Q: What does r2SCAN-L give for Sn2Sb2STe4 (P-3m1) (remark: doubtful: the gap is so narrow that the bands may be inverted)?
A: The hole effective mass (harmonic mean over directions) is 0.093 mₑ.

Task: estimate the MS2 result for monoclinic Ag2CdGeTe2Se2 (C2, No. 5) ((100) in-plane biaxial strain of +0.75%) (remark: doubtful: the gap is so narrow that the bands may be crossed or inverted).
Answer: theoretical E_g^dir 0.147 eV

Q: What does mBEEF give for tetragonal Cs2Ca2AsBi (P4mm, No. 99)?
A: The hole effective mass (harmonic mean over directions) is 1.392 mₑ.

Q: What does HSE03 give for monoclinic RbK2NaBr4 (P2/m, No. 10) ((001) in-plane biaxial strain of +3%)?
A: The theoretical band-gap energy is 4.94 eV.

Q: What does hybrid DFT (HSE06) give for tetragonal LaNiCuSi2 (I-4m2, No. 119) (same cell size and shape as ZrNiCuSi2)?
A: The theoretical band-gap energy is 0.00 eV.

Task: estimate the HISS result for Pb2SnSe2Te (P-3m1).
Answer: atomic volume 30.1 Å^3/atom

Q: What does DD-r2SCANH give for tetragonal RbKPdH2 (I4mm, No. 107)?
A: The theoretical E_g^dir is 2.515 eV.

Task: estimate the hybrid DFT (HSE06) result for tetragonal AlCu3 (P4/mmm, No. 123).
Answer: theoretical band-gap energy 0.00 eV